DFT results

DFT-r2SCAN predicts that pyrite-type lead dioxide in Pa-3, cubic has a formation energy per atom of -0.93 eV per atom. Experiment gives PbO2 (plattnerite, P42/mnm) a formation enthalpy of -277.4 kJ/mol, or -0.9584 eV/atom (298.15 K). SevenNet-l3i5 (machine-learned potential) predicts that BaAlF6 in Fm-3m has a formation energy per atom of -3.24 eV per atom. r²SCAN+D3(BJ) predicts that monoclinic TaHf3S6TeSe in Cm, monoclinic has a formation energy per atom of -1.54 eV per atom. SCAN gives rhombohedral Pb2AlNaO6 in R3, rhombohedral a formation energy per atom of -1.70 eV per atom. optB86b-vdW gives monoclinic ZrHf3Y4Sb4 in C2/m, monoclinic (remark: doubtful: it includes the strain energy of another functional's geometry) a formation energy per atom of -0.78 eV per atom. DFT-PBEsol gives orthorhombic NdSF in Cmme, orthorhombic a formation energy per atom of -3.01 eV per atom. r²SCAN+D3(BJ) predicts that rhombohedral Cd2RbBO3Br2 in R32, rhombohedral has a formation energy per atom of -1.82 eV per atom. DFT-PBEsol gives trigonal Mo3TaTi2 in P3m1, trigonal a formation energy per atom of -0.12 eV per atom. PET-OMat-S (machine-learned potential) gives hexagonal TlAgTe in P-6m2, hexagonal a formation energy per atom of -0.22 eV per atom. Measurements on TlAgTe (Pnma) find a formation enthalpy of -63.6 kJ/mol (298 K, EMF). MACE-MPA-0 (machine-learned potential) gives orthorhombic Pd4SiGe in Imma, orthorhombic a formation energy per atom of -0.55 eV per atom. DFT-HSE06 predicts that cubic RhRuTi2 in Fm-3m, cubic (remark: doubtful: it includes the strain energy of another functional's geometry) has a formation energy per atom of -0.92 eV per atom. SCAN gives Mg6Ir2Au in P-3m1 a formation energy per atom of -0.44 eV per atom. PET-OMAD-S (machine-learned potential) gives trigonal AgYSeS in P3m1, trigonal ((1+1) SL) a formation energy per atom of -1.27 eV per atom. DFT (LDA) predicts that ilmenite-type CaPbO3 in R-3 has a formation energy per atom of -2.13 eV per atom. rev-vdW-DF2 predicts that tetragonal CuCa2N2 in I4/mmm, tetragonal (remark: doubtful: it includes the strain energy of another functional's geometry) has a formation energy per atom of -0.72 eV per atom. r²SCAN+SOC gives RuAgCu2 in Pmm2 a formation energy per atom of 0.36 eV per atom.